Formula & Case & Method & Remark & O 1s binding energy shift in the initial-state approximation, relative to the O mean in the pristine film [eV] & Defect-induced initial-state shift in the O 1s binding energy of the same atom [eV] \\
\hline
amorphous InGaZnO$_4$ generated with a cooling rate of 3 K/ps & O atom (bonded to 3 In and 1 Zn; 3.11 Å from the defect) at interstitial H (charge -1; as a hydroxyl; nearest metals Zn at 2.2 Å, In at 2.6 Å, Ga at 2.6 Å, In at 2.7 Å and In at 2.8 Å) & r²SCAN & not checked against measurements; a learned potential made the glass; metals trap two of the electrons, and in HSE06 such forms are almost never as stable as charge +1; includes a lasting rearrangement of the glass; without the cell's charged background, about 0.2 eV higher per unit of positive charge; with the core hole its sign may differ & 0.15 & -0.40 \\